With LDA on r2SCAN+rVV10 geometries, we obtain for a freestanding ZrO2 membrane with (100) faces and 8 cation layers, derived from the tetragonal P42/nmc polymorph (indexed on a 3.6 × 3.6 × 5.2 Å cell, at +3% biaxial strain, bare) (remark: not checked against measurements) an energy of the equally strained parent crystal relative to the unstrained bulk monoclinic (P21/c) phase of 151.5 meV per cation.

With r2SCAN+rVV10, we obtain for a polar o-phase (Pca21) Hf0.5Zr0.5O2 (111) film with 5 layers of metal ions and vacuum on both sides (polar axis c, Hf and Zr in alternate planes, at -3% biaxial strain, bare, faces named by its polarization as cut) (remark: not checked against measurements) an energy of the equally strained parent crystal relative to the unstrained bulk monoclinic (P21/c) phase of 121.1 meV per cation.